Computed values

At the DFT-LDA level, In3Ga2AlN6 [P3m1, #156] shows a calculated widest gap in the density of states around EF of 0.452 eV and a calculated E_LUMO − E_HOMO of 0.452 eV.
According to HSE06@PBE, a neutral vacancy on the S sublattice (site 1 of 5) in ordered Mg0.4Zn0.6S [Cm, #8] (supercell of 30 atoms) has a calculated widest gap in the density of states around EF of 2.508 eV and a calculated E_LUMO − E_HOMO of 2.508 eV.
At the HSE level, an atomically thin sheet of WTe2 shows a calculated widest gap in the density of states around EF of 1.761 eV and a calculated E_LUMO − E_HOMO of 1.761 eV.
At the rev-vdW-DF2 level, Cd substituting for Al in Ge2SbAlTe5 [P3m1] (1 in 4) shows a calculated widest gap in the density of states around EF of 0.205 eV and a calculated E_LUMO − E_HOMO of 0.000 eV.